At the r2SCAN ΔSCF on r2SCAN+rVV10 geometries level, a surface Cu atom (bonded to 9 Cu, and to O of the adsorbate; level with the adsorbate-free surface's top heavy atom; one of 5 alike) beside reacted HNO3 (split into NO2 (on Cu) and OH (on Cu)) on bare Cu(111) slab (coverage 1.14 per nm²) (remark: other products may be lower) shows a Cu 2p3/2 binding energy (referenced to the Fermi level, calibrated to one measured line) of 932.37 eV, a Cu 2p3/2 core-level shift with respect to the substrate line of -0.43 eV, an initial-state part of BE(Cu 2p3/2) − BE(substrate Cu 2p3/2) of -0.46 eV and a final-state contribution to the Cu 2p3/2 core-level shift relative to the substrate peak of 0.03 eV.